Calculated properties

With TASK, we obtain for Ga substituting for Hf near the a-HfO₂/a-InGaZn₄O₇ interface (interface 2, depth 1.2 Å into a-HfO₂, 6 oxygen neighbors) (remark: one site in one model; a metastable level in HSE06; not converged with the cell's size; the same calculation in HSE06 missed its lab check) a trap energy ET − EV for the 0/-1 transition, with respect to the a-InGaZn₄O₇ valence band of 0.26 eV.